Computed values

Compound; System; Theory; Remark; Isotropic hyperfine interaction with the indium-115 nucleus [MHz]; ¹¹⁵In hyperfine interaction along the principal axis of weakest coupling [MHz]; Middle eigenvalue of the In-115 hyperfine matrix (ordered by magnitude) [MHz]; ¹¹⁵In hyperfine interaction along the principal axis of strongest coupling [MHz]
amorphous InGaZnO4; "In atom (neighbours O at 2.04, 2.04, 2.12 and 2.13 Å; nearest metal Zn at 3.08 Å; 2.44 Å from the defect) at an O vacancy (charge +1; the missing O was bonded to 2 In, 1 Ga and 1 Zn; nearest metals Zn at 2.2 Å, In at 2.2 Å, In at 2.4 Å, Ga at 2.8 Å and Zn at 3.2 Å)"; HSE06 on r2SCAN geometries; "not checked against measurements; a learned potential made the glass; it may ionize in a larger cell; this method's Ga and In couplings were 30 to 70% too small in two measured radicals; the isotropic part lacks core polarization; this form is never the stable one in HSE06"; 326; 314; 316; 348